Simulation summary

## ordered GaTe0.5S0.5, point defect Zn_Ga (next to 1 Ga and 3 Te) in a sheet, 1-in-18 replacement
PBEsol results
substitution energy E_sub: 0.46 eV

## Cs2HfLi2Se4 [C222], point defect Sr_Cs, 1-in-8 replacement
MACE-MPA-0 (machine-learned potential) results
substitution energy E_sub: 0.13 eV

## Au2Nb3 [I4/mmm], point defect Ag_Au, 1-in-10 replacement
rev-vdW-DF2 results
remark: doubtful: it includes the strain energy of another functional's geometry
substitution energy E_sub: 0.64 eV

## CCoPdY2 [P4/mmm], point defect Cd_Pd, 1-in-6 replacement
MACE-MPA-0 (machine-learned potential) results
substitution energy E_sub: 1.10 eV